r²SCAN gives Li₂AgF₆ (P4₂/mnm) a formation energy from the elements of -1.99 eV atom⁻¹.
r²SCAN predicts that Mg₂BN₂Br (C2/c) has a formation energy from the elements of -1.27 eV atom⁻¹.
r²SCAN predicts that MnCo₃Ge₂ (P3̄m1) has a formation energy from the elements of -0.17 eV atom⁻¹.
r²SCAN predicts that La₂NF (R3̄m) has a formation energy from the elements of -2.27 eV atom⁻¹.
r²SCAN+U gives Sr2CuTeO6 (I4/m) a formation energy from the elements of -2.12 eV atom⁻¹.
r²SCAN gives Ta₂MoRe (Fm3̄m) a formation energy from the elements of -0.39 eV atom⁻¹.
r²SCAN+rVV10 predicts that Cs₃OBr (P6₃/mmc) has a formation energy from the elements of -1.58 eV atom⁻¹.
HSE06 gives GdV2O4 (I41/amd) a formation energy from the elements of -2.95 eV atom⁻¹.
r²SCAN+rVV10 gives stannite-type Cu₂ZnGeTe₄ a formation energy from the elements of -0.20 eV atom⁻¹.
r²SCAN predicts that AlAsO₄·H₂O (P1̄) has a formation energy from the elements of -1.81 eV atom⁻¹.
r²SCAN gives Ti₂S₃ (C2/m) (no spin) a formation energy from the elements of -1.62 eV atom⁻¹.
r²SCAN gives LiAlSe₂ (I4̄2d) a formation energy from the elements of -1.27 eV atom⁻¹.
r²SCAN+rVV10 gives Sb₃AsTe₆ (P2₁/m) a formation energy from the elements of -0.06 eV atom⁻¹.
r²SCAN predicts that chalcopyrite CuGaTe₂ has a formation energy from the elements of -0.34 eV atom⁻¹. In experiments on it, the formation enthalpy is -168.2 kJ/mol, or -0.4358 eV/atom.
r²SCAN gives BaPd₃O₆ (Cmmm) (no spin) a formation energy from the elements of -0.98 eV atom⁻¹.
r²SCAN predicts that U₃Co₂Si₇ (Cmmm) has a formation energy from the elements of -0.51 eV atom⁻¹.